Compound	Case	Method	Remark	Coordination number of F
an extra F atom in amorphous Ru50Ta50	mean over cells, at the most stable site	DFT-r2SCAN	a learned potential made the glass	3.7